Calculated properties

r2SCAN+rVV10 predicts that ZrCl4 (P21/c, #14) has a magnetization M of 0.0 μB per atom.

r2SCAN+rVV10 gives SrMg2P2 (P-3m1) a magnetization M of 0.0 μB per atom.

r2SCAN+rVV10 gives Ag2BaSe2 (P63/mmc, #194) a magnetization M of 0.0 μB per atom.

r2SCAN+rVV10 gives ordered Zr0.5Ti0.5Se2 (Imma, #74) a magnetization M of 0.0 μB per atom.

r²SCAN gives Ta3Hf4H (I-4m2, #119) a magnetization M of 0.0 μB per atom.

HSE06 predicts that Pb2SrSb2 (P-3m1, #164) has a magnetization M of 0.0 μB per atom.

r²SCAN predicts that Rh3Fe (Cmmm, #65) has a magnetization M of 0.0 μB per atom.

PBEsol gives Ag2Ba3Ge2Te (R-3m, #166) a magnetization M of 0.0 μB per atom.